Computed values

DFT-r2SCAN predicts that PbEuZr₂O₆ (lead europium zirconium oxide) (Imm2, #44) has an E_f of -3.1 eV atom⁻¹.

r²SCAN shifted to the HSE06 gap with spin–orbit coupling gives Tl₂ZnI₄ (thallium zinc iodide) (P2₁, #4) a n_b(589 nm) of 2.39, a refractive index at 589 nm nearly parallel to a* of 2.43 and a n (λ = 589 nm, E at 3° to c) of 2.48.

DFT-r2SCAN predicts that NbAgIn₂ intermetallic (P4/mmm, #123) has an interband ε_2 averaged over 800–2500 nm of 14.

DFT-r2SCAN predicts that PtCuZn intermetallic (P3m1, #156) has a mean Bader charge on platinum atoms of -0.69 e, a mean Bader charge on copper atoms of 0.19 e and a mean Bader charge on zinc atoms of 0.50 e.

r²SCAN+rVV10 shifted to the HSE06 gap gives C₂H₆KN₄O₄P (Fdd2, #43) a zero-frequency electronic refractive index of 1.63, an optical dielectric constant of 2.65, a refractive index at 589 nm of 1.64, a birefringence in the long-wavelength limit of 0.108, a birefringence Δn at 589 nm of 0.114 and an Abbe number V_d of 56.

DFT-r2SCAN predicts that ZrPdAs (zirconium palladium arsenide) (P6̄2m, #189) has a bulk modulus K of 153 GPa.

r²SCAN+rVV10 gives AgGaGe₂Se₆ (Cc, #9) an electron effective mass along b of 0.98 mₑ, an effective electron mass at 4° to the c direction of 1.4 mₑ and an electron effective mass at 4° from the normal to the bc plane of 1.9 mₑ.

DFT-r2SCAN gives Tl₂HgNp₃O₁₂ (thallium mercury neptunium oxide) (C2/m, #12) a total spin moment M_spin with spin–orbit coupling (SOC) of 0.95 μB per formula unit.

DFT-r2SCAN gives Na₃TmSc₂Se₆ (sodium thulium scandium selenide) (C2/m, #12) a cell volume per atom of 24 Å³ per atom.

DFT-r2SCAN predicts that Ca₅Cu₂Sn intermetallic (I4/mcm, #140) has a reflectance (λ = 450 nm) of 45 %, a reflectance (λ = 550 nm) of 55 %, a reflectance (λ = 633 nm) of 60 % and a reflectance (λ = 650 nm) of 59 %.

DFT-r2SCAN predicts that FeAuZn₆ intermetallic (P4/mmm, #123) has a theoretical band gap with SOC of 0.00 eV.

DFT-r2SCAN gives FeCo₂Ni intermetallic (P4/mmm, #123) a reflectance (λ = 450 nm) of 56 %, a reflectance (λ = 550 nm) of 61 %, a reflectance (λ = 633 nm) of 64 % and a reflectance (λ = 650 nm) of 64 %.

r²SCAN+rVV10 gives ClFRbTl (P3m1, #156) a splitting of the top two valence bands of 0.86 eV.

DFT-r2SCAN predicts that Pd4Ag3Au (I4/mmm) has a CIE L* of 79, a CIELAB a* of 1, a b* coordinate in CIELAB colour space of 4 and a chroma in the CIE L*a*b* colour space of 5.

DFT-r2SCAN predicts that YTiRuSi₂ (yttrium titanium ruthenium silicide) (I4̄m2, #119) has an interband contribution to ε_2 at 0.5 eV of 14, an interband contribution to ε_2 at 0.75 eV of 26, an interband contribution to ε_2 at 1 eV of 39, an interband contribution to ε_2 at 1.25 eV of 27, an interband contribution to ε_2 at 1.5 eV of 24 and an interband contribution to ε_2 at 2 eV of 23.

DFT-r2SCAN predicts that CNS₂Sc₄ (P3̄m1, #164) has a ⟨V_Bader⟩(Sc) of 9.8 Å³, a ⟨V_Bader⟩(C) of 17.8 Å³, a ⟨V_Bader⟩(N) of 15.8 Å³ and a ⟨V_Bader⟩(S) of 23.1 Å³.